DFT results

r2SCAN gives H₈Li₃N₄Na in I4̄, no. 82 an elastic constant C16 of -1.3 GPa.
r2SCAN gives Cu2GeO3 in Imm2 a dNN(Ge–O) of 1.75 Å and a dNN(Cu–O) of 1.94 Å.
r²SCAN and HSE06 predicts that Mg2InCr3S8 in R-3m has a position of the strongest infrared absorption band of 369 1/cm, an integrated intensity of the strongest infrared absorption band of 1255 km/mol, a total IR intensity of 5056 km/mol and a highest infrared-active longitudinal optical mode frequency of 407 1/cm.
HSE06 with spin–orbit coupling predicts that AsCuS₄Sn in Imma, no. 74 has an intrinsic Seebeck coefficient at 600 K of -224 μV K⁻¹ and an intrinsic Seebeck coefficient at 900 K of -160 μV K⁻¹.